Calculated properties

Compound; Symmetry; observed; Functional; Remark; E_form [eV per atom]
InVNAs; P3m1, trigonal; -; DFT-PBEsol; doubtful; -0.21
InSbNAs; P3m1, trigonal; -; DFT (LDA); -; 0.24
TiTa2NbN4; I-4m2, tetragonal; -; r²SCAN+SOC; doubtful: it includes the strain energy of another functional's geometry; -1.27
Sr4SeO3; Pm-3m, cubic; -; WC; -; -2.31
lead telluride; P-6m2, hexagonal; PbTe (Fm-3m): formation enthalpy = -70.7 kJ/mol (298 K); DFT-r2SCAN; doubtful: it includes the strain energy of another functional's geometry; -0.35
rock salt barium selenide; -; formation enthalpy = -89 kcal/mol (298.15 K); DFT-r2SCAN; -; -2.39
Al2PN; R3m, rhombohedral; -; DFT-PBEsol; -; -0.70
Cd2BeSeTe2; I-4m2; -; DFT-PBEsol; -; -0.39